pristine W(100), one impact of a neutral 25 eV He atom, impacting along the normal, in-plane distances 0.55 Å from the uppermost W and 1.49 Å from an W 1.5 Å below the top, at 0 K / PBEsol molecular dynamics (remark: not checked against measurements; the slab relaxed to another structure in this functional; one trajectory, not a mean) / exit energy of the reflected He 22.15 eV / E_f/Ei of the scattered He 88.6 %